First-principles data

Formula & Case & Method & Remark & ¹⁷O quadrupolar coupling constant C_Q [MHz] & η (EFG) \\
\hline
amorphous InGaZnO$_4$ generated with a cooling rate of 270 K/ps & O atom (neighbours Ga at 1.87 Å (which has 4 O), Ga at 2.04 Å (5 O), Zn at 2.24 Å (5 O), In at 2.25 Å (6 O), Zn at 2.48 Å (3 O); 3.72 Å from the defect) at an O vacancy (charge 0; the missing O was bonded to 1 In and 2 Zn; nearest metals Zn at 1.4 Å, In at 1.7 Å, Zn at 1.8 Å, In at 3.2 Å and Zn at 3.5 Å) & LAK on r²SCAN geometries & such values missed their lab check; a learned potential made the glass; the structure isn't a minimum in HSE06 & 3.76 & 0.44 \\